Calculated properties

Task: estimate the r²SCAN+rVV10//rev-vdW-DF2 result for CHNH2* → CHNH* + H* on Hf/N-terminated HfN(100) (remark: the same calculation in rev-vdW-DF2 missed its lab check).
Answer: forward barrier Ea,fwd, referenced to the adsorbed reactant 0.61 eV

Q: What does PBEsol give for Al0.67Sc0.33N in the flat-layer P6_3/mmc-type hexagonal structure (planarity imposed), 16.7% of cation sites occupied by In (cell and ions relaxed to zero stress, single Al24Sc16In8N48 SQS cell) (remark: not checked against measurements)?
A: The lattice parameter a is 3.503 Å and the c is 4.410 Å.

Task: estimate the r²SCAN+rVV10 result for a zero-bias MIM junction of FE Hf0.5Zr0.5O2(001) (Pca2_1) with W(111) on both sides (film: 8 cation layers, ordered alloy, single domain, electrodes: BCC W strained to film, interfaces: abrupt, polarization reference: cubic fluorite) (remark: not checked against measurements).
Answer: lowest eigenvalue of the in-plane strain tensor of the electrode matched to the film (tension positive) -6.7 % and electrode ε1 (higher principal value, matched to film, tensile +) -1.3 %

Q: What does harmonic transition-state theory on r²SCAN+rVV10//rev-vdW-DF2 give for the dissociation of adsorbed MoOCl4 into adsorbed MoOCl3 and Cl on O-precovered Mo(110) (10.7 O atoms per nm²) (lateral cell area: 1.12 nm²) (remark: the same calculation in rev-vdW-DF2 missed its lab check on clean surfaces' barriers; the layer has a lower arrangement that the search missed; the barrier may be far too high, as the path may not begin at the reactant's lowest pose; the layer rearranges into a higher form than its reference, and a lower one may exist; a lower path, on which other bonds change too, may exist; may be too fast, as any rise to the separated fragments isn't counted)?
A: The log10 γ (reaction probability per gas-phase collision with the surface, no blocking by the layer, 300 °C) is 0.0.

Task: estimate the r²SCAN with HSE06 band edges result for Ta on Y's site in rhombohedral YOF [R-3m] (remark: a further charge may be stable).
Answer: maximum stable charge state, q_max 2 e

Task: estimate the r²SCAN+rVV10 result for beryllium-doped Hf0.5Zr0.5O2 in the polar Pca2_1 phase, Be on 3.12% of cation sites with compensating V_O on 1.56% of O sites ((111) film, -2% epitaxial strain, one Zr16Hf15BeO63 SQS supercell).
Answer: Z*(Be), mean 2.14 e, Z*(Hf), mean 5.22 e, Z*(Zr), mean 5.30 e and Z*(O), mean -2.62 e

Q: What does r²SCAN ΔSCF give for a P dopant on a S site neighboring an O dopant on a S site in molybdenite (molybdenum disulfide) [P63/mmc] (2H polytype, at the measured lattice, charge -1, atom: Mo with 1 O at 2.06 Å, 4 S at 2.39 to 2.42 Å and 1 P at 2.44 Å, 2.1 Å from the defect) (remark: such values missed their lab check, which had only other elements)?
A: The Mo 3d binding energy shift with respect to the pristine bulk is -0.48 eV, the initial-state Mo 3d binding-energy shift with respect to the pristine crystal is -0.48 eV and the final-state contribution to the Mo 3d core-level shift relative to the perfect crystal is 0.00 eV.

Q: What does r²SCAN+rVV10 give for the etch step (*O)3TiF + H2O(g) → (*O)2TiF(OH)···*OH (H2O adding across the Ti-O back bond; Ti in place of the reacting Si atom) on α-cristobalite SiO2(101) slab terminated by 4.9 single Si–OH groups per nm² of surface (1.63 nm² slab model)?
A: The length of the new titanium–oxygen bond in the reaction product is 1.87 Å and the length of the new oxygen–hydrogen bond in the reaction product is 0.98 Å.

Q: What does ωB97M-V//ωB97X-D3(BJ) give for gaseous SnH2(CF3)⁻ (anion of: dihydrido(trifluoromethyl)tin)?
A: The ground-state spin multiplicity (2S + 1) is 1.

Q: What does PBE0-D3(BJ)//ωB97X-D3(BJ) give for the gas-phase dissociative electron attachment e⁻ + InBr3(NCMe) → InBr3⁻ + MeCN (NCMe: acetonitrile) (remark: not checked against measurements)?
A: The thermochemical threshold Eth(0 K) is -1.62 eV.

Q: What does r²SCAN+rVV10 give for lanthanum-doped Hf0.5Zr0.5O2 in the polar Pca2_1 phase, La on 6.25% of cation sites with compensating V_O on 1.56% of O sites ((001) film, +3% epitaxial strain, one Hf15Zr15La2O63 SQS supercell)?
A: The effective number of nearest neighbors of La is 6.5, the mean bond length of lanthanum atoms is 2.419 Å, the effective number of nearest neighbors of Hf is 6.3, the mean bond length of hafnium atoms is 2.140 Å, the effective number of nearest neighbors of Zr is 6.2 and the mean bond length of zirconium atoms is 2.146 Å.

Task: estimate the B3LYP-D4/C-PCM result for the fifth transition state in the aqueous cleavage of the Si-N bond of Si(NH2)2F-NHSiH3 (a cluster model of silicon nitride) by HF (3 further explicit waters, etchant at 1 mol/L, associative path; at this point: H transfer).
Answer: internuclear distance of the scissile Si–N bond to the leaving group 2.022 Å and abs(ν_imag) 1008 cm-1

Task: estimate the BEEF-vdW on rescaled rev-vdW-DF2 geometries result for substitutional As at a site 1.2 Å below the Rh(110) surface (relaxed As position: off-site) (remark: the same calculation in rev-vdW-DF2 missed its lab check on pure metals).
Answer: E_subst for As replacing Rh, with μ(As) = E(AsH3, gas) − (3/2)E(H2, gas) and μ(Rh) = E(solid Rh) per atom -1.79 eV and impurity segregation energy, E(this site) − E(same site type 5.2 Å deep) -0.85 eV

Task: estimate the r²SCAN+rVV10 result for anatase-phase TiO2 with 1 La substituted for Ti and 1 H inserted interstitially in a cell of 16 formula units (stress-free Pm cell, most stable ordering found, in the frame of the ideal anatase cell with a ≤ b) (remark: not checked against measurements; includes local shifts around the defects).
Answer: average a-axis polar displacement of titanium atoms 0.006 Å, average b-axis polar displacement of titanium atoms 0.000 Å, average Ti polar off-centering along c 0.010 Å and P_ionic from formal oxidation states 2.8 μC/cm²

Task: estimate the r²SCAN+rVV10//rev-vdW-DF2 result for solid Hf(C11H19NSi)Cl2 (C11H19NSi has SMILES CC(C)(C)[N-][Si](C)(C)c1ccc[cH-]1) (disordered molecular solid treated as ordered, P-1 symmetry, primitive cell of 2 formula units, packing assumed from the corresponding titanium compound) (remark: the same calculation in rev-vdW-DF2 missed its lab check on differences between like compounds).
Answer: electronic sublimation energy (no vibrational corrections) 104.8 kJ mol⁻¹ and sublimation enthalpy at 298 K from the static energy with a −2RT correction 99.8 kJ mol⁻¹

Q: What does r2SCAN give for an In atom (neighbours O at 2.08, 2.10, 2.13, 2.14 and 2.42 Å; nearest metal In at 3.16 Å; 3.72 Å from the defect) at interstitial H (charge +1; as a hydroxyl; nearest metals In at 2.6 Å, In at 2.6 Å, In at 3.0 Å, In at 3.1 Å and In at 3.2 Å) in amorphous In-Ga-Zn oxide (In:Ga:Zn = 10:1:1) (remark: such values missed their lab check, which had only other elements; a learned potential made the glass; includes a lasting rearrangement of the glass)?
A: The indium-115 quadrupolar coupling C_Q is -252 MHz and the electric-field-gradient (EFG) asymmetry η is 0.68.

Q: What does LAK on r²SCAN geometries give for a Ga atom (bonded to 4 O; 3.98 Å from the defect) at an O vacancy (charge 0; the missing O was bonded to 3 Ga; nearest metals Ga at 1.6 Å, Ga at 1.7 Å, Ga at 2.4 Å, Ga at 2.8 Å and Zn at 3.1 Å) in amorphous Ga-Zn-O with Ga:Zn = 2:1 (remark: such values missed their lab check; a learned potential made the glass; includes a lasting rearrangement of the glass)?
A: The ⁷¹Ga NMR quadrupolar coupling parameter C_Q is 22.3 MHz.

Task: estimate the a collision-limit estimate on PBE0-D3(BJ) result for the gas-phase reaction HfBr(OMe)3 → HfBr(OMe)2 + OMe (remark: not checked against measurements).
Answer: log10(k∞,max/s⁻¹) at 200 °C -32.6, log10(k∞,max/s⁻¹) at 300 °C -23.4 and log10(k∞,max/s⁻¹) at 400 °C -17.0

Task: estimate the r2SCAN result for an In atom (bonded to 7 O; 3.91 Å from the defect) at an O vacancy holding two H (charge +2; as one H on metal and a hydroxyl; the missing O was bonded to 1 In and 3 Zn; nearest metals Zn at 1.8 Å, In at 2.0 Å, Zn at 2.4 Å, Zn at 2.4 Å and In at 3.6 Å) in amorphous In-Ga-Zn oxide (In:Ga:Zn = 5:1:6) (remark: not checked against measurements; a learned potential made the glass; includes a lasting rearrangement of the glass; without the cell's charged background, about 0.2 eV higher per unit of positive charge; with the core hole its sign may differ).
Answer: initial-state ΔBE(In 1s) vs. the In mean in the defect-free film 0.15 eV and change in the atom's initial-state In 1s binding energy on introducing the defect 0.13 eV

Q: What does rev-vdW-DF2//r²SCAN+rVV10 give for the reaction Ge (adatom) + Sb (top layer) → Ge (top layer) + Sb (adatom) (an adatom's exchange into the top layer) on clean Si(001)-(2×1) capped with a single atomic layer of Sb (lateral cell area of 2.36 nm²) (remark: not checked against measurements)?
A: The ΔE_rxn is 0.30 eV.

Q: What does transition-state theory on rev-vdW-DF2//r²SCAN+rVV10 give for the reaction GeH4(g) → GeH3* + H* (dissociative adsorption) at the two atoms of one dimer (bare Si and bare Si) on clean Si(001)-(2×1) with a subsurface C atom under the reaction site (lateral cell area of 2.36 nm²) (remark: r2SCAN+rVV10 missed its lab check on barriers; a barrierless path may exist)?
A: The log10 k_ads→TS (k in s⁻¹) at 800 °C is 10.6 and the log10 k_ads→TS (k in s⁻¹) at 1000 °C is 10.8.

Task: estimate the r2SCAN result for boron vacancies in zinc blende boron phosphide [F-43m] (charge state -3) (remark: a lower structure may have been missed; this charge state may not be the stable one).
Answer: d(vac–P) for the 4 P atoms closest to the vacancy 1.91 Å

Q: What does r²SCAN ΔSCF give for S on N's site next to interstitial N in wurtzite AlN [P63mc] (charge 0, atom: N with 1 S at 1.67 Å and 3 Al at 1.80 to 2.10 Å, 1.7 Å from the defect) (remark: such values missed their lab check; less sure, as charge may have moved towards the hole)?
A: The N 1s binding energy shift with respect to the pristine bulk is -0.10 eV and the final-state contribution to the N 1s core-level shift relative to the perfect crystal is 0.03 eV.

Task: estimate the PBEsol + Boltzmann transport with a constant mean free path result for YRu4Sn6 [I-42m] (r2SCAN structure) (remark: not checked against measurements).
Answer: three-axis average of the transverse orbital MR at a field-mean free path product of 100 T nm 1.1 %, three-axis average of the transverse orbital MR at a field-mean free path product of 1000 T nm 37 %, longitudinal orbital MR (three-axis average, field × mean free path = 100 T nm) 0.49 % and longitudinal orbital MR (three-axis average, field × mean free path = 1000 T nm) 20 %

Q: What does r²SCAN-D4//PBE0-D3(BJ) give for the gas-phase reaction SiMe3(NHtBu) → SiMe3(NH2) + Me2C=CH2 (remark: not checked against measurements)?
A: The ΔH_298K for the reaction is 58.0 kJ mol⁻¹.

Task: estimate the HSE06 + transition-state theory with r²SCAN prefactors result for V_O defect in amorphous In-Ga-Zn oxide, In/Ga/Zn = 3/2/1 (independent structural model 7 with 174 atoms) (remark: a learned potential made the glass; not checked against measurements).
Answer: log10 of the defect diffusion coefficient in cm²/s for charge state +2 at 100 °C -16.4, log10 of the defect diffusion coefficient in cm²/s for charge state +2 at 200 °C -13.3, log10 of the defect diffusion coefficient in cm²/s for charge state +2 at 300 °C -11.3 and log10 of the defect diffusion coefficient in cm²/s for charge state +2 at 400 °C -10.0

Task: estimate the ωB97M-V/SMD//B3LYP-D4 with no outer waters result for [Ni(C3H4N2)(OH)(H2O)4]+ in aqueous media (octahedral, triplet, ligand bound by 1 ring N, protonated at ring N; ligand, in any protonation state: imidazole).
Answer: q_IAO(Ni) 1.37 e, intrinsic atomic orbital charge on the imidazole ligand 0.13 e, OH ligand charge (IAO) -0.76 e, average net charge per water ligand from IAO population analysis 0.06 e, q_IAO(most positive H) 0.430 e and atomic spin population of nickel 1.77

Task: estimate the PBE0-D3(BJ)//ωB97X-D3(BJ) result for the EI fragmentation HfF(NH2) + e⁻ → [NH2]⁺ + HfF + 2e⁻ (gas phase) (remark: not checked against measurements; the spin-orbit correction may lower a closed shell slightly too much).
Answer: thermochemical threshold Eth(0 K) 15.42 eV

Task: estimate the PBE0-D3(BJ)//ωB97X-D3(BJ) result for gaseous RuFCl2⁺ (triplet, cation of: dichlorofluororuthenium) (remark: a ground state's spin is unsure).
Answer: quintet-state electronic energy with respect to the triplet state 0.01 eV

Q: What does PBEsol give for the asymmetric 53° grain boundary (-3 -15 1)/(-1 -15 3) in C49 ZrSi2 (remark: not checked against measurements; a lower structure may exist)?
A: The grain boundary energy is 1.34 J m⁻².

Q: What does PBEsol give for CsCl-type MgRh (r2SCAN-relaxed structure)?
A: The ⟨vF⟩ is 7.56 ×10⁵ m/s.

Q: What does PBEsol give for yttrium- and germanium-doped Pca2_1 ZrO2 with the two dopants on 12.5% and 6.25% of the cation sites respectively and 3.12% of the O sites vacant for charge compensation (no applied stress, random alloy modelled by one Zr26Y4Ge2O62 SQS, single-domain, axis convention: 1 the longest axis, 3 parallel to P on the fluorite-referenced branch) (remark: not checked against measurements; functionals disagree widely)?
A: The piezoelectric coefficient d33 is -3.6 pm/V and the effective piezoelectric coefficient d33,f of a clamped film along c is -2.63 pm/V.